Computed values

Within PET-OMat-S (machine-learned potential), NaYCo4O8 (F-43m, #216) (-3% (001) biaxial strain) is found to have a ΔE vs. the undeformed cell of 6.790 meV per atom and an average in-plane stress (σ_xx + σ_yy)/2 (tensile > 0) of -3.482 GPa.

Fe5CoNi (Cm, #8) (-3% (100) biaxial strain) was studied in MEAM (force field), where its ΔE vs. the undeformed cell equals 9.758 meV per atom and its average in-plane stress (σ_xx + σ_yy)/2 (tensile > 0) equals -2.700 GPa.

InAl7As7P (Cm, #8) (+3% equibiaxial strain in (100), other strain components zero) was studied in SevenNet-0 (machine-learned potential), where its ΔE vs. the undeformed cell equals 19.70 meV per atom and its average in-plane stress (σ_xx + σ_yy)/2 (tensile > 0) equals 4.087 GPa.

Ba2MgS2Br2 (I4/mmm, #139) (+3.6% equibiaxial strain in (001), other strain components zero) was studied in SevenNet-0 (machine-learned potential), where its ΔE vs. the undeformed cell equals 19.63 meV per atom and its average in-plane stress (σ_xx + σ_yy)/2 (tensile > 0) equals 2.640 GPa.

Cu2CoS3 (Pmmn) (+0.5% uniaxial strain along [001]) was studied in PET-MAD-S 1.6 (machine-learned potential), where its ΔE vs. the undeformed cell equals 0.013 meV per atom and its uniaxial stress σ (positive in tension) equals 0.091 GPa.

orthorhombic BaTiO3 (strained +1.5% in shear between [010] and [100]) was studied in GGA-PBEsol, where its ΔE vs. the undeformed cell equals 1.073 meV per atom and its stress in shear equals 1.807 GPa.

Within MACE-MPA-0 (machine-learned potential), NbMo7 (P4/mmm) (+3.6% shear strain between [100] and [001]) is found to have a ΔE vs. the undeformed cell of 5.284 meV per atom and a stress in shear of 2.992 GPa.

CsSrCO3F (P-6m2, #187) (-3% equibiaxial strain in (11-20), other strain components zero) was studied in r²SCAN, where its ΔE vs. the undeformed cell equals 14.03 meV per atom and its average in-plane stress (σ_xx + σ_yy)/2 (tensile > 0) equals -4.191 GPa.

Hf2Zr2Se7Te (Pm, #6) (under uniaxial strain of +0.75% in the [100] direction) was studied in rev-vdW-DF2, where its ΔE vs. the undeformed cell equals 0.383 meV per atom and its uniaxial stress σ (positive in tension) equals 0.653 GPa.

Within PET-MAD-S 1.6 (machine-learned potential), NaClF (I4/mmm) (+1.6% biaxial strain in the (110) plane, other dimensions held) is found to have a ΔE vs. the undeformed cell of 1.842 meV per atom and an average in-plane stress (σ_xx + σ_yy)/2 (tensile > 0) of 1.030 GPa.

Ba2Ru2AsPF2 (Imma, #74) (strained +4.5% in shear between [100] and [001]) was studied in GGA-PBEsol, where its ΔE vs. the undeformed cell equals 4.778 meV per atom and its stress in shear equals 1.737 GPa.

Ni2AgSn6 (C2/m, #12) (+1.5% (001) biaxial strain) was studied in PET-MAD-S 1.6 (machine-learned potential), where its ΔE vs. the undeformed cell equals 2.069 meV per atom and its average in-plane stress (σ_xx + σ_yy)/2 (tensile > 0) equals 1.010 GPa.

Ag2HgSnSe4 (Pmn21) (+3% uniaxial strain along [010], other dimensions held) was studied in SOGGA, where its ΔE vs. the undeformed cell equals 4.965 meV per atom and its uniaxial stress σ (positive in tension) equals 1.994 GPa.

VPd2 (Immm, #71) (+1% (010) biaxial strain) was studied in MEAM (force field), where its ΔE vs. the undeformed cell equals 1.375 meV per atom and its average in-plane stress (σ_xx + σ_yy)/2 (tensile > 0) equals 1.486 GPa.

Within r²SCAN, In9GaPb2 (P4/mmm, #123) (+1.5% (010) biaxial strain) (remark: doubtful: the k-mesh, or the interpolation on it, may be too coarse) is found to have a ΔE vs. the undeformed cell of 2.030 meV per atom and an average in-plane stress (σ_xx + σ_yy)/2 (tensile > 0) of 0.654 GPa.

TiNb2WCo2 (I4mm) (+1.5% biaxial strain in the (001) plane) was studied in SevenNet-0 (machine-learned potential), where its ΔE vs. the undeformed cell equals 2.605 meV per atom and its average in-plane stress (σ_xx + σ_yy)/2 (tensile > 0) equals 1.933 GPa.